Compound; Space group; Theory; Theoretical Eg [eV]
CsFeTaTe4; I-4; DFT-r2SCAN; 0.5
Cs2CuTaSe4; C2; r2SCAN+rVV10; 2.0